Within r²SCAN, the (101) surface of AgIn23Sb8S48 in Pm (remark: may be polar) is found to have a surface energy of 0.17 J/m2.
a (010)-oriented orthorhombic PdAl16Ti7O40 surface in Pmm2 was studied in r²SCAN, where its surface energy equals 1.27 J/m2.
Within r²SCAN, a (100)-oriented tetragonal Fe4Co surface in I4/mmm is found to have a surface energy of 2.70 J/m2.
The (110) surface of CaMgAl2Si2N6 in Pc was studied in r²SCAN (remark: may be polar), where its surface energy equals 1.96 J/m2.
a (001)-oriented tetragonal ZrSe surface in I4_1md was studied in r²SCAN, where its surface energy equals 1.42 J/m2.
a (10-14)-oriented rhombohedral Ba4Zn4Ge19 surface in R3c was studied in r²SCAN (remark: may be polar), where its surface energy equals 0.75 J/m2.
Within r²SCAN, the (21-31) surface of Ca2Pd3Ag14 in R-3m is found to have a surface energy of 1.02 J/m2.
Within r²SCAN, a (10-14)-oriented hexagonal HfWN2 surface in P6_3/mmc is found to have a surface energy of 1.16 J/m2.
a (001)-oriented monoclinic Zr3C2Bi3 surface in C2/m was studied in r²SCAN, where its surface energy equals 0.08 J/m2.
a (041)-oriented orthorhombic HoErFeB6 surface in Pbam (non-spin-polarized) was studied in r2SCAN+rVV10, where its surface energy equals 2.67 J/m2.
Within r²SCAN, a (11-23)-oriented rhombohedral Zr3WRe5 surface in R-3 is found to have a surface energy of 3.01 J/m2.
Within r2SCAN+rVV10, the (112) surface of Cs2UO4 in Pnma (remark: perhaps lowered by a distortion) is found to have a surface energy of 0.38 J/m2.
The (210) surface of Nb10ZnAl4 in P42/mnm was studied in r²SCAN, where its surface energy equals 2.42 J/m2.
Within r²SCAN, a (210)-oriented tetragonal LiAlGeO4 surface in P4_122 is found to have a surface energy of 1.51 J/m2.
The (10-2) surface of Sc2GaAlO6 in P21/c was studied in r²SCAN, where its surface energy equals 1.59 J/m2.
Within r²SCAN, a (110)-oriented cubic Zr3SnO8 surface in P-43m is found to have a surface energy of 1.94 J/m2.